Computed values

Task: estimate the PBEsol result for the band of the symmetric C-H stretch of CH3 bonded to C (2 modes per cell) at the reacting site after the step O-H* + Ru(EtCp)(dmpd) → O-Ru(dmpd)* + EtCpH (dmpd = 2,4-dimethylpentadienyl) on α-cristobalite SiO$_2$(101) surface with 4.9 single silanol groups per nm² (slab model with a cell area of 1.6 nm²) (remark: not checked against measurements; the product may have lower forms; rough, from few k-points).
Answer: IR band intensity per simulation cell (sum over both field directions parallel to the surface) 29 km/mol